DFT results

According to PBEsol, MgScNi intermetallic (space group I4mm) has a density of states N(E) averaged over approximately E_F ± 0.2 eV of 0.594 states/eV per atom, a mean magnitude of the group velocity on the Fermi surface of 4.416 10⁵ m/s, a G_VRH of 35.80 GPa, an aggregate Young's modulus Y (VRH) of 91.06 GPa, an elastic constant C11 of 120.8 GPa and an elastic constant C12 of 42.39 GPa.
According to PBEsol, PtNiSi (platinum nickel silicide) (space group F-43m) (lattice fixed to that of PtPdSi) (remark: doubtful) has a density of states N(E) averaged over approximately E_F ± 0.2 eV of 0.584 states/eV per atom, a mean magnitude of the group velocity on the Fermi surface of 5.179 10⁵ m/s and a largest atomic spin magnetic moment of 0.000 Bohr magnetons.
According to HISS, YPt2Zn intermetallic (space group P4/mmm) has a density of states N(E) averaged over approximately E_F ± 0.2 eV of 0.348 states/eV per atom and a mean magnitude of the group velocity on the Fermi surface of 7.659 10⁵ m/s.
At the HSE12+SOC level, MoIr5Al4 intermetallic (space group P4/mmm) shows a density of states N(E) averaged over approximately E_F ± 0.2 eV of 0.108 states/eV per atom.
According to PBEsol, Mg4RhPd2Au (space group R-3m) (+2% uniaxial strain along [0001], other dimensions held) has a density of states N(E) averaged over approximately E_F ± 0.2 eV of 0.427 states/eV per atom, a total energy per atom referenced to zero strain of 3.584 meV/atom and a uniaxial stress (tension positive) of 3.578 GPa.
At the AM05 level, Cr3Al intermetallic (space group Pm-3n) (lattice fixed to that of Cr3Si) shows a density of states N(E) averaged over approximately E_F ± 0.2 eV of 0.636 states/eV per atom and a largest atomic spin magnetic moment of 0.000 Bohr magnetons.
According to HISS, HfPt5Al4 intermetallic (space group P4/mmm) has a density of states N(E) averaged over approximately E_F ± 0.2 eV of 0.285 states/eV per atom.
At the SCAN level, CaPdAg4 (space group F-43m) (+1% biaxial strain in the (111) plane, other dimensions held) shows a density of states N(E) averaged over approximately E_F ± 0.2 eV of 0.267 states/eV per atom.
At the LDA (VWN) level, HfTiAsP (space group P6_3mc) shows a density of states N(E) averaged over approximately E_F ± 0.2 eV of 0.313 states/eV per atom.
According to r2SCAN, Al4NP2Bi (space group Pmm2) has a density of states N(E) averaged over approximately E_F ± 0.2 eV of 0.246 states/eV per atom.
According to HSE06, FeNiZn2 intermetallic (space group P4/mmm) has a density of states N(E) averaged over approximately E_F ± 0.2 eV of 0.363 states/eV per atom, a spin polarisation of the electronic states near the Fermi level of -33.30 % and a largest atomic spin magnetic moment of 3.206 Bohr magnetons.
According to rSCAN, Ba2ZnAu intermetallic (space group P3m1) has a density of states N(E) averaged over approximately E_F ± 0.2 eV of 1.068 states/eV per atom.
At the v2-sregTM level, MgMoIr2 intermetallic (space group P4/mmm) shows a density of states N(E) averaged over approximately E_F ± 0.2 eV of 0.584 states/eV per atom and a mean magnitude of the group velocity on the Fermi surface of 5.727 10⁵ m/s.
According to LAK, VMnGa intermetallic (space group I4mm) (+1.5% axial strain in the [001] direction) has a density of states N(E) averaged over approximately E_F ± 0.2 eV of 0.924 states/eV per atom, a mean magnitude of the group velocity on the Fermi surface of 2.549 10⁵ m/s, a total energy per atom referenced to zero strain of 1.362 meV/atom and a uniaxial stress (tension positive) of 2.603 GPa.
According to r2SCAN, MgScZr2N (magnesium scandium zirconium nitride) (space group P4/mmm) (lattice fixed to that of MgScTi2N) has a density of states N(E) averaged over approximately E_F ± 0.2 eV of 0.408 states/eV per atom, a direction-averaged Drude plasma frequency of 4.366 eV, a ħω_p,ab of 4.214 eV, an ω_p ∥ c of 4.656 eV, a product of resistivity and electron mean free path, averaged over directions of 14.14 10⁻¹⁶ Ω m² and a ρ_0λ within the basal plane of 15.44 10⁻¹⁶ Ω m².
At the optB88-vdW level, Heusler HfNi2Al (space group Fm-3m) shows a density of states N(E) averaged over approximately E_F ± 0.2 eV of 0.717 states/eV per atom and a mean magnitude of the group velocity on the Fermi surface of 3.867 10⁵ m/s.
According to optB88-vdW, Ba2TiTaO6 (barium titanium tantalum oxide) (space group Fm-3m) has a density of states N(E) averaged over approximately E_F ± 0.2 eV of 0.235 states/eV per atom.
According to PBEsol, Nb2Pt intermetallic (space group I4/mcm) (under biaxial strain of +0.8% in the (001) plane) has a density of states N(E) averaged over approximately E_F ± 0.2 eV of 0.948 states/eV per atom, a total energy per atom referenced to zero strain of 3.008 meV/atom and an average in-plane stress (tensile positive) of 3.501 GPa.
At the MVS level, Ti2MoCu intermetallic (space group Fm-3m) shows a density of states N(E) averaged over approximately E_F ± 0.2 eV of 0.775 states/eV per atom and a mean magnitude of the group velocity on the Fermi surface of 3.675 10⁵ m/s.
At the LDA level, ScRhCuSi2 (scandium rhodium copper silicide) (space group I-4m2) shows a density of states N(E) averaged over approximately E_F ± 0.2 eV of 0.647 states/eV per atom.
At the PBEsol level, Hf3ZrO2S2 (space group P3m1) shows a density of states N(E) averaged over approximately E_F ± 0.2 eV of 0.350 states/eV per atom, a G_VRH of 92.11 GPa, an aggregate Young's modulus Y (VRH) of 237.4 GPa, an elastic constant C11 of 287.4 GPa, an elastic constant C12 of 125.3 GPa and an elastic constant C13 of 145.1 GPa.
According to r2SCAN, Y2AsTe (space group R-3m) (lattice fixed to that of Sc2AsTe) has a density of states N(E) averaged over approximately E_F ± 0.2 eV of 0.309 states/eV per atom and a mean magnitude of the group velocity on the Fermi surface of 7.399 10⁵ m/s.
At the TM level, Sc4AsSbBi2 (space group P2/m) shows a density of states N(E) averaged over approximately E_F ± 0.2 eV of 0.201 states/eV per atom.
At the LAK level, Ga2AlPSb2 (space group P3m1) shows a density of states N(E) averaged over approximately E_F ± 0.2 eV of 0.025 states/eV per atom.